{"compound": "ZnVHf2(110) surface", "space_group": "P4/mmm, tetragonal", "system": "16.2 Å thick layer", "method": "PBEsol", "remark": "doubtful", "surface energy [J/m²]": 1.98}
{"compound": "ZnAgTi4(110) surface", "space_group": "P4/mmm, tetragonal", "system": "6.2 Å thick layer", "method": "HSE06", "remark": "doubtful: it includes the strain energy of another functional's geometry", "surface energy [J/m²]": 2.17}
{"compound": "TaNb2C3", "space_group": "P4/nmm", "system": "(100) surface, 4.7 Å film", "method": "HSE06", "remark": "doubtful: it includes the strain energy of another functional's geometry", "surface energy [J/m²]": 3.60}
{"compound": "Ga6PdPtBa2(11-20) surface", "space_group": "R-3m, rhombohedral", "system": "9.8 Å thick layer", "method": "r2SCAN", "remark": "doubtful: the cell's symmetry or starting geometry may have kept it from a lower structure", "surface energy [J/m²]": 0.83}
{"compound": "AlAg3(11-20) surface", "space_group": "P-6m2, hexagonal", "system": "8.7 Å thick layer", "method": "PET-OMat-S (machine-learned potential)", "surface energy [J/m²]": 0.89}
{"compound": "Ir2Si(010) surface", "space_group": "Pnma, orthorhombic", "system": "4.0 Å thick layer", "method": "r2SCAN", "surface energy [J/m²]": 2.43}
{"compound": "CeOBiS2(100) surface", "space_group": "P4/nmm, tetragonal", "system": "4.0 Å thick layer", "method": "PET-OMat-S (machine-learned potential)", "surface energy [J/m²]": 0.30}
{"compound": "InNiRhMg(110) surface", "space_group": "F-43m, cubic", "system": "8.8 Å thick layer", "method": "LDA", "remark": "doubtful: it includes the strain energy of another functional's geometry", "surface energy [J/m²]": 1.53}